fragmentation pathway [IrF₅]⁺ → IrF₄ + [F]⁺ (gas phase)
functional: ωB97M-V//ωB97X-D3(BJ)
remark: not checked against measurements; includes a large, rough spin-orbit shift
dissociation energy at 0 K: 7.04 eV

loss of Cl⁻ from the loosely bound NH₂Cl⁻ complex to give NH₂ in the gas phase
functional: ωB97M-V//ωB97X-D3(BJ)
remark: not checked against measurements
dissociation energy at 0 K: 0.45 eV

gas-phase dissociation Si(NMe2)3(OEt)⁺ → Si(NMe2)2(OEt)⁺ + NMe2
functional: ωB97M-V//ωB97X-D3(BJ)
remark: not checked against measurements
dissociation energy at 0 K: 2.23 eV

the gas-phase dissociation Ti(SH)2⁻ → Ti(SH)⁻ + SH
functional: ωB97M-V//ωB97X-D3(BJ)
remark: not checked against measurements; a ground state's spin is unsure
dissociation energy at 0 K: 4.04 eV

NH₂⁻ + Ti(NH₂) fragmentation channel of gas-phase Ti(NH₂)₂⁻
functional: ωB97M-V//ωB97X-D3(BJ)
remark: not checked against measurements
dissociation energy at 0 K: 3.79 eV

reaction Si(CF₃)F₂⁺(g) → SiF₂⁺(g) + CF₃(g)
functional: ωB97M-V//ωB97X-D3(BJ)
remark: not checked against measurements
dissociation energy at 0 K: 3.32 eV

gas-phase dissociation Ta(NtBu)(NMe2)⁻ → Ta(NtBu) + NMe2⁻
functional: ωB97M-V//ωB97X-D3(BJ)
remark: not checked against measurements
dissociation energy at 0 K: 3.86 eV

gas-phase dissociation GeCl2(thf)⁺ → GeCl(thf)⁺ + Cl, thf: tetrahydrofuran
functional: ωB97M-V//ωB97X-D3(BJ)
remark: not checked against measurements
dissociation energy at 0 K: 1.58 eV

gas-phase dissociation W(CO)5(NCMe)⁺ → W(CO)4(NCMe)⁺ + CO, NCMe: acetonitrile
functional: ωB97M-V//ωB97X-D3(BJ)
remark: not checked against measurements; far from the other functionals
dissociation energy at 0 K: 1.60 eV

the gas-phase dissociation MoCl(CO)2⁺ → Mo(CO)2 + Cl⁺
functional: ωB97M-V//ωB97X-D3(BJ)
remark: not checked against measurements; a ground state's spin is unsure
dissociation energy at 0 K: 9.65 eV

the gas-phase dissociation As(O)H2⁻ → AsH2⁻ + O
functional: ωB97M-V//ωB97X-D3(BJ)
remark: not checked against measurements
dissociation energy at 0 K: 4.29 eV

the gas-phase dissociation Co(CO)2(NO)(NCMe)⁺ → Co(CO)2(NO)⁺ + MeCN, NCMe: acetonitrile
functional: ωB97M-V//ωB97X-D3(BJ)
remark: not checked against measurements; spin-contaminated
dissociation energy at 0 K: 1.74 eV

the gas-phase dissociation ZnEt(OSiMe3)⁻ → ZnEt⁻ + OSiMe3
functional: ωB97M-V//ωB97X-D3(BJ)
remark: not checked against measurements; the ion is at best metastable
dissociation energy at 0 K: 3.74 eV

the gas-phase dissociation HfCp(OH)2⁺ → Hf(OH)2 + Cp⁺
functional: ωB97M-V//ωB97X-D3(BJ)
remark: not checked against measurements
dissociation energy at 0 K: 6.65 eV

fragmentation pathway [CFBr₂]⁺ → CFBr + [Br]⁺ (gas phase)
functional: ωB97M-V//ωB97X-D3(BJ)
remark: not checked against measurements
dissociation energy at 0 K: 5.58 eV

reaction ZnF(NH₂)⁺(g) → ZnF⁺(g) + NH₂(g)
functional: ωB97M-V//ωB97X-D3(BJ)
remark: not checked against measurements
dissociation energy at 0 K: 3.30 eV

gas-phase dissociation P(OMe)2⁺ → P(OMe)⁺ + OCH3
functional: ωB97M-V//ωB97X-D3(BJ)
remark: not checked against measurements
dissociation energy at 0 K: 5.06 eV

dissociation of CuHCl⁻ into CuCl⁻ and H in the gas phase
functional: ωB97M-V//ωB97X-D3(BJ)
remark: not checked against measurements; the double hybrid and the other functionals disagree
dissociation energy at 0 K: 3.61 eV

the gas-phase dissociation POI2⁻ → POI + I⁻
functional: ωB97M-V//ωB97X-D3(BJ)
remark: not checked against measurements
dissociation energy at 0 K: 1.37 eV

dissociation of YFCl₂⁻ into YCl₂⁻ and F in the gas phase
functional: ωB97M-V//ωB97X-D3(BJ)
remark: not checked against measurements
dissociation energy at 0 K: 6.50 eV

reaction ZrCl₄(NH₃)⁺(g) → ZrCl₄⁺(g) + NH₃(g)
functional: ωB97M-V//ωB97X-D3(BJ)
remark: not checked against measurements
dissociation energy at 0 K: 2.23 eV

gas-phase dissociation Ta(NEt)Cl3⁺ → TaCl3⁺ + NEt
functional: ωB97M-V//ωB97X-D3(BJ)
remark: not checked against measurements
dissociation energy at 0 K: 4.44 eV

NH₂⁻ + ZrCl₂(NH₂) fragmentation channel of gas-phase ZrCl₂(NH₂)₂⁻
functional: ωB97M-V//ωB97X-D3(BJ)
remark: not checked against measurements
dissociation energy at 0 K: 4.07 eV

gas-phase dissociation SiH(OMe)3⁺ → Si(OMe)3⁺ + H
functional: ωB97M-V//ωB97X-D3(BJ)
remark: not checked against measurements
dissociation energy at 0 K: 0.37 eV

gas-phase dissociation Ta(NEt)H3⁻ → Ta(NEt)H2 + H⁻
functional: ωB97M-V//ωB97X-D3(BJ)
remark: not checked against measurements
dissociation energy at 0 K: 3.42 eV

gas-phase dissociation RhCp(C2Me2)⁺ → Rh(C2Me2)⁺ + Cp, C2Me2: 2-butyne
functional: ωB97M-V//ωB97X-D3(BJ)
remark: not checked against measurements; a ground state's spin is unsure
dissociation energy at 0 K: 3.61 eV

gas-phase dissociation In(C5Me5)Me⁻ (rearranged) → In(C5Me5)⁻ + CH3
functional: ωB97M-V//ωB97X-D3(BJ)
remark: not checked against measurements; a structure keeps a stray imaginary mode
dissociation energy at 0 K: 2.27 eV

gas-phase dissociation Mo(CO)2(PMe3)⁺ → Mo(CO)(PMe3) + CO⁺
functional: ωB97M-V//ωB97X-D3(BJ)
remark: not checked against measurements
dissociation energy at 0 K: 10.24 eV

the gas-phase dissociation HfCp2(OH)⁺ → HfCp(OH)⁺ + Cp
functional: ωB97M-V//ωB97X-D3(BJ)
remark: not checked against measurements
dissociation energy at 0 K: 4.97 eV

the gas-phase dissociation AsFCl2⁻ → AsFCl + Cl⁻
functional: ωB97M-V//ωB97X-D3(BJ)
remark: not checked against measurements
dissociation energy at 0 K: 1.34 eV

gas-phase dissociation ZnCpMe⁻ (rearranged) → ZnMe + Cp⁻
functional: ωB97M-V//ωB97X-D3(BJ)
remark: not checked against measurements; the ion is at best metastable
dissociation energy at 0 K: 1.06 eV

F⁻ + SnOF dissociation channel of isolated SnOF₂⁻
functional: ωB97M-V//ωB97X-D3(BJ)
remark: not checked against measurements
dissociation energy at 0 K: 3.36 eV